Relaxed structures from a DFT study of these cases:
- a Si vacancy with added 2 H near the interface of Si3N4 on Si(001)
- a Si vacancy near the interface of Si3N4 on Si(001)

They can include metastable forms and reference structures, such as a clean host or a free molecule. Learned potentials proposed many of the starting structures, and made any amorphous part.

A periodic cell (H20N72Si162, charge -1, net moment 1 μB), relaxed in HSE06:
254
Lattice="11.5491 0 0 0 11.5491 0 0.5542 0.4135 28.1478" pbc="T T T"
N 6.87 3.533 0.035
Si 6.554 8.943 0.026
N 11.411 5.007 0.118
N 6.544 10.63 0.116
H 0.1 5.977 0.274
N 4.044 3.937 0.471
N 4.153 0.219 0.573
Si 9.707 0.452 0.797
Si 9.92 4.553 0.984
Si 9.714 8.474 0.957
Si 2.49 3.456 1.147
Si 5.646 3.798 1.215
Si 2.546 11.516 1.234
Si 2.825 7.718 1.347
Si 5.641 11.406 1.408
Si 5.218 7.829 1.554
Si 9.963 2.362 2.217
Si 2.134 5.654 2.351
Si 9.776 6.391 2.373
Si 5.892 5.804 2.513
Si 9.637 10.202 2.482
Si 5.992 1.91 2.574
Si 2.174 9.636 2.582
Si 2.271 1.8 2.705
Si 5.721 9.675 2.931
Si 8.037 2.154 3.725
Si 0.191 6.05 3.702
Si 0.202 2.142 3.785
Si 7.882 6.047 3.774
Si 0.107 9.877 3.767
Si 3.974 5.767 3.892
Si 7.832 9.844 3.953
Si 4.15 1.924 4.057
Si 3.847 9.733 4.225
Si 0.189 4.101 5.11
Si 7.936 4.072 5.117
Si 0.177 7.921 5.142
Si 0.172 0.218 5.193
Si 7.901 0.264 5.227
Si 7.861 7.883 5.243
Si 4.054 3.921 5.305
Si 3.958 7.696 5.32
Si 4.012 0.119 5.498
Si 9.837 4.048 6.517
Si 9.818 0.171 6.6
Si 2.069 4.024 6.566
Si 6.029 4.023 6.563
Si 2.03 7.841 6.617
Si 5.939 7.835 6.602
Si 9.82 7.854 6.553
Si 2.018 0.197 6.69
Si 6.021 0.179 6.686
Si 9.823 2.14 7.917
Si 9.828 5.941 7.931
Si 2.047 2.146 7.991
Si 5.987 2.138 7.983
Si 2.064 5.925 7.962
Si 5.979 5.926 7.959
Si 2.076 9.763 7.979
Si 5.981 9.752 7.978
Si 9.817 9.762 7.953
Si 4.019 2.143 9.299
Si 7.922 2.135 9.316
Si 4.021 5.949 9.288
Si 7.905 5.94 9.303
Si 11.721 5.925 9.341
Si 7.896 9.736 9.341
Si 4.029 9.77 9.311
Si 11.695 2.139 9.354
Si 11.725 9.74 9.357
Si 4.028 0.177 10.607
Si 7.906 0.175 10.616
Si 11.728 0.166 10.637
Si 4.014 4.061 10.682
Si 7.896 4.055 10.701
Si 11.727 4.051 10.743
Si 4.028 7.839 10.701
Si 7.889 7.81 10.727
Si 11.738 7.812 10.751
Si 5.964 0.208 11.936
Si 2.114 0.195 11.972
Si 5.94 4.064 12.034
Si 9.814 11.665 11.986
Si 2.125 4.062 12.094
Si 9.803 4.057 12.084
Si 2.131 7.83 12.124
Si 5.944 7.813 12.087
Si 9.803 7.789 12.108
Si 5.891 2.118 13.322
Si 9.829 2.056 13.285
Si 2.111 9.846 13.349
Si 5.999 9.841 13.277
Si 2.17 2.095 13.366
Si 9.826 9.755 13.381
Si 5.902 5.895 13.538
Si 2.15 5.919 13.585
Si 9.793 5.91 13.568
Si 7.868 2.002 14.537
Si 11.756 2.013 14.616
Si 4.09 10.037 14.586
Si 7.881 9.739 14.692
Si 11.748 9.793 14.743
Si 4.044 2.121 14.811
Si 7.818 5.835 14.922
Si 11.746 5.919 14.941
Si 4.05 5.893 15.08
Si 4.138 8.177 15.927
Si 7.863 11.716 15.955
Si 11.697 11.74 16.047
Si 7.857 3.725 16.083
Si 11.698 3.819 16.079
Si 7.776 7.859 16.155
Si 11.839 7.939 16.218
Si 3.924 11.785 16.161
Si 3.986 3.797 16.539
H 9.649 9.802 17.102
Si 9.728 0.687 17.276
Si 9.795 3.156 17.286
Si 9.756 8.311 17.299
Si 5.981 11.689 17.348
Si 2.371 8.516 17.362
Si 5.886 8.508 17.453
Si 6.145 3.197 17.642
Si 1.783 3.455 17.73
H 2.341 10.821 17.657
H 2.076 1.17 18.037
N 6.071 10.114 18.145
N 2.196 10.01 18.259
N 6.254 1.538 18.45
N 1.606 1.898 18.571
N 2.733 7.314 18.555
N 5.622 7.348 18.726
H 6.35 6.643 18.79
H 6.826 10.09 18.836
N 9.789 4.005 18.879
N 6.626 4.32 18.945
H 11.55 7.208 18.945
N 1.282 4.635 18.957
Si 4.157 6.79 19.408
N 11.162 9.907 19.431
Si 9.973 11.178 19.399
N 3.991 5.062 19.463
Si 1.337 7.3 19.569
Si 9.853 8.736 19.606
Si 8.207 4.067 19.665
Si 1.293 10.132 19.736
Si 11.305 4.283 19.77
Si 0.8 1.423 20.056
N 8.791 10.099 20.123
N 10.704 0.888 20.249
Si 6.404 1.686 20.204
Si 5.354 4.281 20.195
Si 2.436 4.896 20.294
H 10.071 1.658 20.435
N 7.809 2.629 20.619
N 1.632 8.723 20.554
N 5.093 2.69 20.708
N 0.5 2.979 20.683
N 1.645 11.551 20.731
N 1.728 6.333 20.878
H 4.009 10.226 20.877
N 9.308 7.783 20.984
H 6.154 8.685 21.024
N 8.371 5.062 21.079
N 4.152 7.154 21.184
N 10.921 5.093 21.285
N 5.996 0.569 21.513
Si 2.582 7.726 21.533
H 6.507 5.769 21.599
Si 8.371 9.24 21.583
N 5.771 5.081 21.672
Si 9.57 6.169 21.678
N 6.644 9.242 21.721
N 3.081 4.368 21.832
N 3.998 10.397 21.882
Si 8.287 3.603 21.989
Si 11.235 3.522 22.059
Si 4.881 1.79 22.159
Si 4.274 5.69 22.209
Si 2.654 11.475 22.193
Si 5.71 10.58 22.284
N 3.164 1.573 22.372
N 9.774 2.792 22.38
H 11.6 8.7 22.425
Si 2.494 3.103 22.844
H 11.01 11.6 22.803
N 11.312 7.966 23.058
N 2.418 8.079 23.122
N 0.81 3.058 23.229
N 8.974 9.557 23.225
N 9.259 6.441 23.412
N 7.99 3.821 23.707
N 5.434 2.028 23.821
Si 9.816 8.098 23.815
N 2.083 10.846 23.779
N 10.884 11.55 23.812
N 8.221 0.954 23.868
Si 9.101 2.427 23.9
N 4.213 5.939 23.919
Si 1.11 7.433 23.937
N 6.059 10.819 24
N 1.358 5.793 24.124
H 4.419 7.934 24.248
Si 9.227 11.09 24.177
Si 2.661 9.264 24.304
Si 6.585 0.88 24.443
N 3.072 3.518 24.387
Si 8.385 5.338 24.474
H 0.599 5.284 24.562
N 4.293 8.836 24.695
Si 11.981 2.749 24.847
Si 2.827 5.194 24.754
Si 0.797 11.548 24.76
N 7.03 6.294 24.897
Si 5.483 5.635 25.021
N 10.272 2.53 25.071
Si 4.461 2.787 25.071
N 1.403 8.449 25.322
Si 5.558 9.773 25.283
N 1.291 1.488 25.535
N 10.095 8.406 25.543
N 5.227 4.134 25.794
N 11.943 4.08 25.922
N 8.802 10.836 25.853
N 9.115 4.905 26.009
N 11.886 10.725 26.136
N 6.573 1.003 26.188
Si 11.656 9.05 26.245
N 3.925 1.719 26.316
Si 10.297 3.735 26.251
N 6.98 8.835 26.283
Si 8.817 9.225 26.347
Si 6.76 7.069 26.447
N 2.813 5.329 26.498
N 4.757 10.571 26.528
N 5.186 6.512 26.572
Si 2.308 1.711 26.94
Si 5.04 0.625 27.002
H 4.03 10.035 26.978
Si 7.996 11.931 27.03
Si 4.439 5.054 27.074
Si 1.421 4.563 27.172
H 10.217 3.252 27.631
Si 8.583 5.09 27.678
N 7.78 6.585 27.698
Si 11.991 11.079 27.814
N 9.024 1.315 27.909
N 2.069 3.172 27.945
N 11.593 9.26 28.012
N 2.031 11.88 27.997
H 7.764 2.98 28.126
H 8.378 7.317 28.067
H 2.996 8.314 28.067
N 8.838 8.997 28.056

A periodic cell (H20N72Si162, charge -2), relaxed in HSE06:
254
Lattice="11.5491 0 0 0 11.5491 0 0.5542 0.4135 28.1478" pbc="T T T"
N 6.871 3.532 0.033
Si 6.553 8.941 0.021
N 11.409 5.006 0.114
N 6.543 10.627 0.114
H 0.105 5.973 0.28
N 4.045 3.935 0.469
N 4.152 0.216 0.57
Si 9.704 0.451 0.796
Si 9.919 4.553 0.982
Si 9.713 8.474 0.954
Si 2.49 3.456 1.146
Si 5.646 3.797 1.214
Si 2.544 11.515 1.231
Si 2.825 7.717 1.349
Si 5.64 11.404 1.405
Si 5.218 7.829 1.552
Si 9.96 2.361 2.217
Si 2.132 5.654 2.352
Si 9.773 6.39 2.372
Si 5.89 5.803 2.514
Si 9.634 10.201 2.481
Si 5.99 1.909 2.574
Si 2.171 9.637 2.581
Si 2.269 1.799 2.703
Si 5.719 9.674 2.93
Si 8.033 2.153 3.728
Si 0.188 6.05 3.704
Si 0.2 2.142 3.786
Si 7.879 6.046 3.776
Si 0.104 9.877 3.768
Si 3.971 5.767 3.894
Si 7.829 9.844 3.954
Si 4.146 1.924 4.058
Si 3.845 9.733 4.225
Si 0.185 4.1 5.112
Si 7.932 4.072 5.121
Si 0.173 7.921 5.146
Si 0.168 0.218 5.196
Si 7.897 0.263 5.231
Si 7.856 7.882 5.246
Si 4.049 3.92 5.307
Si 3.953 7.697 5.322
Si 4.008 0.119 5.5
Si 9.833 4.048 6.521
Si 9.814 0.172 6.604
Si 2.064 4.023 6.57
Si 6.023 4.023 6.567
Si 2.026 7.842 6.621
Si 5.933 7.835 6.605
Si 9.815 7.854 6.557
Si 2.015 0.196 6.694
Si 6.015 0.18 6.69
Si 9.819 2.14 7.924
Si 9.823 5.941 7.937
Si 2.042 2.145 7.996
Si 5.982 2.138 7.989
Si 2.057 5.925 7.968
Si 5.971 5.926 7.963
Si 2.07 9.763 7.985
Si 5.974 9.752 7.983
Si 9.812 9.763 7.959
Si 4.013 2.143 9.306
Si 7.917 2.136 9.323
Si 4.013 5.948 9.297
Si 7.897 5.94 9.306
Si 7.89 9.737 9.347
Si 4.022 9.771 9.319
Si 11.69 2.138 9.363
Si 11.716 5.926 9.351
Si 11.719 9.741 9.365
Si 4.018 0.178 10.617
Si 7.899 0.175 10.624
Si 11.721 0.166 10.649
Si 4.005 4.059 10.693
Si 7.892 4.059 10.705
Si 4.018 7.839 10.709
Si 7.884 7.808 10.73
Si 11.723 4.051 10.753
Si 11.732 7.814 10.761
Si 5.956 0.21 11.943
Si 2.107 0.196 11.989
Si 5.935 4.064 12.039
Si 9.804 11.665 11.996
Si 2.117 4.051 12.113
Si 9.797 4.054 12.091
Si 2.124 7.841 12.139
Si 5.938 7.817 12.089
Si 9.794 7.792 12.117
Si 5.88 2.121 13.331
Si 9.836 2.058 13.295
Si 5.981 9.841 13.284
Si 2.142 2.087 13.396
Si 9.827 9.753 13.392
Si 2.089 9.853 13.374
Si 5.9 5.898 13.54
Si 2.143 5.92 13.59
Si 9.796 5.91 13.574
Si 7.864 1.993 14.533
Si 4.079 10.058 14.601
Si 11.731 1.945 14.658
Si 7.871 9.747 14.69
Si 4.036 2.099 14.82
Si 11.723 9.868 14.772
Si 7.817 5.832 14.924
Si 11.748 5.922 14.957
Si 4.048 5.897 15.081
Si 4.137 8.184 15.927
Si 7.872 11.719 15.967
Si 7.864 3.718 16.08
Si 11.7 3.802 16.07
Si 7.774 7.862 16.149
Si 11.843 7.971 16.203
Si 0.319 11.747 16.19
Si 3.922 11.783 16.205
Si 3.987 3.793 16.529
H 9.637 9.802 17.105
Si 9.764 0.67 17.21
Si 9.801 3.137 17.278
Si 9.759 8.31 17.29
Si 5.996 11.686 17.325
Si 2.378 8.523 17.372
Si 5.888 8.511 17.45
Si 6.144 3.192 17.634
Si 1.793 3.462 17.725
H 2.338 10.811 17.686
H 2.087 1.19 18.036
N 6.086 10.112 18.141
N 2.253 9.998 18.303
N 6.252 1.54 18.446
N 1.673 1.927 18.606
N 2.729 7.309 18.563
N 5.622 7.347 18.728
H 6.339 6.63 18.77
H 6.862 10.088 18.808
N 9.791 3.999 18.877
N 6.627 4.321 18.942
H 11.543 7.2 18.949
N 1.281 4.644 18.954
Si 9.982 11.187 19.344
Si 4.156 6.791 19.406
N 11.173 9.907 19.41
N 3.992 5.063 19.469
Si 1.331 7.294 19.571
Si 9.865 8.742 19.594
Si 8.209 4.064 19.656
Si 1.298 10.127 19.737
Si 11.306 4.283 19.762
Si 0.815 1.429 20.045
N 8.808 10.105 20.114
N 10.717 0.895 20.207
Si 6.404 1.687 20.191
Si 5.358 4.281 20.188
H 10.085 1.673 20.349
Si 2.433 4.892 20.291
N 7.807 2.63 20.618
N 1.612 8.715 20.571
N 5.096 2.693 20.707
N 0.505 2.983 20.683
N 1.64 11.548 20.74
N 1.727 6.327 20.882
H 4.004 10.218 20.876
N 9.32 7.789 20.983
H 6.174 8.711 20.989
N 8.37 5.063 21.072
N 4.151 7.154 21.186
N 10.919 5.094 21.283
N 5.997 0.572 21.51
Si 2.578 7.719 21.533
H 6.505 5.774 21.593
Si 8.383 9.25 21.567
N 5.773 5.081 21.672
Si 9.568 6.17 21.667
N 6.653 9.247 21.709
N 3.081 4.367 21.834
N 4 10.396 21.881
Si 8.287 3.604 21.98
Si 11.234 3.523 22.052
Si 4.883 1.791 22.152
Si 4.274 5.689 22.202
Si 2.655 11.475 22.187
Si 5.714 10.582 22.272
N 3.167 1.572 22.375
N 9.774 2.795 22.379
H 11.603 8.659 22.38
Si 2.494 3.102 22.84
H 11.014 11.597 22.799
N 11.317 7.971 23.064
N 2.423 8.075 23.125
N 0.808 3.06 23.227
N 8.975 9.562 23.221
N 9.256 6.444 23.406
N 7.989 3.823 23.702
N 5.435 2.028 23.819
Si 9.815 8.102 23.804
N 2.087 10.846 23.781
N 10.886 11.552 23.808
N 8.221 0.955 23.868
Si 9.1 2.43 23.894
N 4.213 5.936 23.917
Si 1.113 7.434 23.938
N 6.061 10.818 23.994
N 1.359 5.794 24.127
H 4.42 7.935 24.243
Si 9.228 11.091 24.171
Si 2.663 9.264 24.301
Si 6.585 0.879 24.437
N 3.069 3.515 24.387
Si 8.385 5.34 24.465
H 0.597 5.283 24.556
Si 2.828 5.192 24.749
N 4.294 8.833 24.698
Si 11.979 2.748 24.843
Si 0.799 11.547 24.755
N 7.029 6.293 24.895
Si 5.482 5.633 25.017
N 10.27 2.529 25.068
Si 4.46 2.785 25.066
N 1.407 8.45 25.325
Si 5.559 9.774 25.275
N 1.289 1.488 25.534
N 10.095 8.406 25.538
N 5.228 4.132 25.792
N 8.803 10.836 25.85
N 11.941 4.078 25.922
N 9.114 4.907 26.004
N 11.884 10.726 26.132
N 6.573 1 26.185
Si 10.295 3.735 26.246
Si 11.656 9.05 26.24
N 3.925 1.718 26.314
N 6.981 8.834 26.28
Si 8.818 9.224 26.342
Si 6.76 7.068 26.443
N 2.813 5.327 26.496
N 4.758 10.57 26.523
N 5.186 6.509 26.571
Si 2.307 1.711 26.936
Si 5.039 0.624 26.998
H 4.027 10.034 26.965
Si 7.995 11.93 27.027
Si 4.439 5.051 27.071
Si 1.42 4.562 27.169
H 10.211 3.252 27.627
Si 8.584 5.09 27.673
N 7.779 6.584 27.695
Si 11.989 11.08 27.81
N 9.02 1.314 27.909
N 2.069 3.172 27.943
N 11.592 9.261 28.009
N 2.03 11.88 27.993
H 7.765 2.979 28.126
H 8.377 7.316 28.063
H 3 8.312 28.067
N 8.838 8.996 28.052
